Simulation summary

Task: estimate the a collision-limit estimate on ωB97M(2)//PBE0-D3(BJ) with Lindemann falloff result for the gas-phase reaction EtCpH → EtCp + H (EtCpH: 1-ethylcyclopentadiene) (remark: not checked against measurements).
Answer: log10 of the upper-bound rate coefficient in s⁻¹ (300 °C, 100 Pa N2 buffer gas) -14.0

Task: estimate the a collision-limit estimate on CCSD(T)//PBE0-D3(BJ) with Lindemann falloff result for the gas-phase reaction Ni(acac)2 → Ni(acac) + acac (acac: acetylacetonate) (remark: not checked against measurements; a ground state's spin is unsure).
Answer: log10 of the upper-bound rate coefficient in s⁻¹ (300 °C, 100 Pa N2 buffer gas) -12.8

Task: estimate the a collision-limit estimate on ωB97M-V//PBE0-D3(BJ) with Lindemann falloff result for the gas-phase reaction CH3CH2OH → CH2OH + CH3 (remark: not checked against measurements).
Answer: log10 of the upper-bound rate coefficient in s⁻¹ (300 °C, 100 Pa N2 buffer gas) -14.8

Task: estimate the a collision-limit estimate on ωB97M-V//PBE0-D3(BJ) with Lindemann falloff result for the gas-phase reaction CHCCHCO → CHCCH + CO (remark: not checked against measurements; the products need a change of spin).
Answer: log10 of the upper-bound rate coefficient in s⁻¹ (300 °C, 100 Pa N2 buffer gas) -4.6

Task: estimate the a collision-limit estimate on ωB97M(2)//PBE0-D3(BJ) with Lindemann falloff result for the gas-phase reaction NiCp(NO) → Ni(NO) + Cp (remark: not checked against measurements; far from the other functionals).
Answer: log10 of the upper-bound rate coefficient in s⁻¹ (300 °C, 100 Pa N2 buffer gas) -23.7

Q: What does a collision-limit estimate on ωB97M-V//PBE0-D3(BJ) with Lindemann falloff give for the gas-phase reaction AlCpCl2 → AlCl2 + Cp (remark: not checked against measurements)?
A: The log10 of the upper-bound rate coefficient in s⁻¹ (300 °C, 100 Pa N2 buffer gas) is -12.4.

Task: estimate the a collision-limit estimate on PBE0-D3(BJ) with Lindemann falloff result for the gas-phase reaction HiPr-amd → CH3CH(CH3)NHC(CH3)N + CH3CHCH3 (HiPr-amd: N,N'-diisopropylacetamidine) (remark: not checked against measurements).
Answer: log10 of the upper-bound rate coefficient in s⁻¹ (300 °C, 100 Pa N2 buffer gas) -7.4

Task: estimate the transition-state theory on ωB97M-V//PBE0-D3(BJ) with Lindemann falloff result for the gas-phase reaction Pt(CH3)2(cod) → Pt(cyclo[CH2CH2CHCHCH2CHCHCH])(CH3) + CH4 (cod: 1,5-cyclooctadiene) (remark: this method missed its lab check on main-group rates; a bond opens before this saddle, over an unknown barrier).
Answer: log10 of the upper-bound rate coefficient in s⁻¹ (300 °C, 100 Pa N2 buffer gas) -6.8